Simulation summary

With r²SCAN, we obtain for BaLa$_{9}$Ge$_{2}$S$_{8}$ (P4/nmm) a crystallographic density D$_{x}$ of 5.44 g/cm3, an E$_{compound}$ − E$_{competing}$ phases of 18 meV atom⁻¹, a cohesive energy E$_{c}$ of 5.60 eV/atom and a D(E$_{F}$) of 0.39 per eV per atom. Calculations on rhombohedral GeSe (R3m) with r²SCAN+rVV10 yield a crystallographic density D$_{x}$ of 5.49 g/cm3, an E$_{compound}$ − E$_{competing}$ phases of 54 meV atom⁻¹ and a cohesive energy E$_{c}$ of 3.57 eV/atom. When GeSe (Pnma) is measured, the cohesive energy is 642 kJ/mol (heats of formation). When GeSe (orthorhombic, Pnma) is measured, the density is 5.6 g/cm³ (298 K).